At the PET-OMat-S (machine-learned potential) level, AuSn4InSb4 [P2] (-1% uniaxial strain along [001]) shows a mean atomic volume of 28 Å^3/atom.